Computed values

formula	space group	system	functional	remark	result
MoSn4S10	P-3m1	at 6 GPa	DFT (LDA)	doubtful: the average over energy may be far from the value at the Fermi level itself, and can even change the other way	density of states within about 0.4 eV of the Fermi level 0.194 states/eV per atom
trigonal C4Si3Ta	P3m1, No. 156	+3% strain applied along the [11-20] axis	DFT-PBE	-	density of states within about 0.4 eV of the Fermi level 0.153 states/eV per atom; energy relative to the unstrained cell 11.29 meV/atom; uniaxial stress, positive in tension 10.42 GPa
orthorhombic ordered Zr0.25Ti1.75N	Amm2, No. 38	-1% strain applied along the [001] axis	RPBE	-	density of states within about 0.4 eV of the Fermi level 0.542 states/eV per atom; energy relative to the unstrained cell 1.302 meV/atom; uniaxial stress, positive in tension -3.351 GPa
hexagonal MoN7W6	P-6m2, No. 187	(11-20)-plane biaxial strain: +1%	optB86b-vdW	-	density of states within about 0.4 eV of the Fermi level 0.528 states/eV per atom
B3V3N8	P-6	-4.5% uniaxial strain along [1-100], other dimensions held	DFT-PBEsol	-	density of states within about 0.4 eV of the Fermi level 0.164 states/eV per atom; energy relative to the unstrained cell 20.95 meV/atom; uniaxial stress, positive in tension -15.09 GPa
monoclinic ordered TiSi0.625Ge0.375	P2/m, No. 10	+1% strain applied along the [001] axis	DFT-r2SCAN	-	density of states within about 0.4 eV of the Fermi level 0.509 states/eV per atom
trigonal AlC2V	P3m1, No. 156	-2% strain applied along the [0001] axis	DFT-PBEsol	doubtful: the average over energy may be far from the value at the Fermi level itself, and can even change the other way	density of states within about 0.4 eV of the Fermi level 0.367 states/eV per atom; spin polarisation near the Fermi level 11.40 %
monoclinic ordered Zr0.5Ti0.5N	Cm, No. 8	-	DFT-PBEsol	-	density of states within about 0.4 eV of the Fermi level 0.379 states/eV per atom; energy relative to the C2/m order 9.415 meV/atom
Sr3Nb2TiO9	P-3m1	+1.5% uniaxial strain along [0001], other dimensions held	DFT-PBEsol	-	density of states within about 0.4 eV of the Fermi level 0.221 states/eV per atom; energy relative to the unstrained cell 2.251 meV/atom; uniaxial stress, positive in tension 4.180 GPa
TiMo4Cr3N8	P3m1	at 6 GPa	DFT-r2SCAN	-	density of states within about 0.4 eV of the Fermi level 0.523 states/eV per atom
B19 Mg0.5Cd0.5	-	-	WC	-	density of states within about 0.4 eV of the Fermi level 0.298 states/eV per atom
monoclinic Hf5N6Zr	P2/m, No. 10	+1% strain applied along the [010] axis	DFT-PBEsol	-	density of states within about 0.4 eV of the Fermi level 0.299 states/eV per atom; energy relative to the unstrained cell 1.285 meV/atom; uniaxial stress, positive in tension 3.572 GPa
cubic AlO4Ti2	Fd-3m, No. 227	-	GFN1-xTB (tight binding)	-	density of states within about 0.4 eV of the Fermi level 1.224 states/eV per atom
trigonal Ag2BiCu7Sn2	P3m1, No. 156	-	PW91	-	density of states within about 0.4 eV of the Fermi level 0.248 states/eV per atom
eta′-Cu6Sn5	-	(001)-plane biaxial strain: +3%	DFT-r2SCAN	-	density of states within about 0.4 eV of the Fermi level 0.331 states/eV per atom; energy relative to the unstrained cell 15.80 meV/atom; mean in-plane stress, positive in tension 4.437 GPa
trigonal Mo2N4TaW	P3m1, No. 156	-1% strain applied along the [0001] axis	vdW-DF-C09	-	density of states within about 0.4 eV of the Fermi level 0.403 states/eV per atom
CsOs2O6	Fd-3m	-	TPSS	-	density of states within about 0.4 eV of the Fermi level 0.615 states/eV per atom
trigonal C2GePb3	P3m1, No. 156	at 2 GPa	DFT (LDA)	-	density of states within about 0.4 eV of the Fermi level 0.243 states/eV per atom
tetragonal Si3W5	I4/mcm, No. 140	+1% strain applied along the [001] axis	DFT-PBEsol	-	density of states within about 0.4 eV of the Fermi level 0.568 states/eV per atom; energy relative to the unstrained cell 1.462 meV/atom; uniaxial stress, positive in tension 3.265 GPa
trigonal CN5V5Zr	P3m1, No. 156	-	DFT-PBE	-	density of states within about 0.4 eV of the Fermi level 0.460 states/eV per atom
monoclinic ordered Hf0.5Ti0.5N	Cm, No. 8	-	DFT-PBEsol	-	density of states within about 0.4 eV of the Fermi level 0.383 states/eV per atom; energy relative to the C2/m order -0.773 meV/atom
cubic IrO2	Pa-3, No. 205	(111)-plane biaxial strain: +2%	DFT-PBEsol	doubtful	density of states within about 0.4 eV of the Fermi level 0.620 states/eV per atom
WTi3O8	P2/m	-	DFT-PBEsol	doubtful	density of states within about 0.4 eV of the Fermi level 0.399 states/eV per atom
ZrAl5C6	C2/m	+4.5% shear strain between [010] and [001]	LAK	-	density of states within about 0.4 eV of the Fermi level 0.490 states/eV per atom